DFT results

Within HSE06 on r2SCAN geometries, an In atom (bonded to 5 O; 2.20 Å from the defect) at an O vacancy holding one H (charge -1; as H on metal; the missing O was bonded to 1 In, 1 Ga and 2 Zn; nearest metals Ga at 1.9 Å, In at 2.2 Å, Zn at 2.2 Å, Zn at 2.7 Å and Zn at 3.6 Å) in a-InGaZnO4 obtained at a quenching rate of 270 K ps⁻¹ (remark: such values missed their lab check, which had only other elements; a learned potential made the glass; it may ionize in a larger cell; metals trap two of the electrons, and in HSE06 such forms are almost never as stable as charge +1) is found to have a quadrupole coupling constant C_Q of ¹¹⁵In of -353 MHz.